{"formula": "Y2PtIn(110)", "sg": "P4/mmm", "case": "5.0 Å thick film", "xc": "optB88-vdW", "remark": "doubtful: it includes the strain energy of another functional's geometry", "surface formation energy [J/m^2]": 1.1}
{"formula": "CaZnPtGe2(100)", "sg": "I-4m2", "case": "4.2 Å thick film", "xc": "hybrid DFT (HSE06)", "remark": "doubtful: it includes the strain energy of another functional's geometry", "surface formation energy [J/m^2]": 0.8}
{"formula": "Ca2Mg6Y(11-20)", "sg": "P6/mmm", "case": "13.6 Å thick film", "xc": "DFT (r2SCAN)", "surface formation energy [J/m^2]": 0.9}
{"formula": "La3Zn2Ga(100)", "sg": "Cmmm", "case": "7.8 Å thick film", "xc": "DFT (r2SCAN)", "surface formation energy [J/m^2]": 0.8}
{"formula": "vacancy-ordered double perovskite Rb2PdBr6", "sg": "Fm-3m", "case": "(110) surface, 7.3 Å film", "xc": "DFT (r2SCAN)", "surface formation energy [J/m^2]": 0.1}
{"formula": "Sc4Zr(110)", "sg": "I4/m", "case": "15.2 Å thick film", "xc": "DFT-PBEsol", "surface formation energy [J/m^2]": 1.4}
{"formula": "TiAl2(001)", "sg": "I41/amd", "case": "12.1 Å thick film", "xc": "WC", "remark": "doubtful: it includes the strain energy of another functional's geometry", "surface formation energy [J/m^2]": 1.7}
{"formula": "CaAg3Ga3(010)", "sg": "P21/m", "case": "8.7 Å thick film", "xc": "DFT-PBEsol", "remark": "doubtful: the cells may differ in a second way, such as a distortion that only some of them made, so their differences needn't come from the stated change", "surface formation energy [J/m^2]": 0.9}